SiMe3(NHSiMe3) adsorbed on bare anatase TiO2(101), coverage 0.52 per nm², intact by r2SCAN+rVV10 → net Bader charge on the adsorbate 0.12 e, vacuum level shift on adsorption -0.63 eV
amorphous HfO2 with 6.7 OH per nm², MoO2Cl2 adsorbed on a full inhibitor layer of trimethoxy(propyl)silane (bound by Si(nPr)(OMe)3 + H* → SiC5H13O2* + CH4O; 2.5 per nm²), less one molecule per cell,, 1.19 nm² cell by transition-state theory on rev-vdW-DF2//r2SCAN+rVV10 (remark: not checked against measurements; one patch of a glass that a learned potential made; with estimated vibrations) → Arrhenius activation energy of molecular desorption (400 °C) 1.27 eV, log10 of the rate constant of molecular desorption in s⁻¹ (250 °C) 5.0, log10 of the rate constant of molecular desorption in s⁻¹ (400 °C) 7.7, log10 of the rate constant of molecular desorption in s⁻¹ (550 °C) 9.4